WS2 on PtSSe by r²SCAN+rVV10 => binding energy 16.1 meV/Å², spacing 3.47 Å, interface dipole -0.00501 eV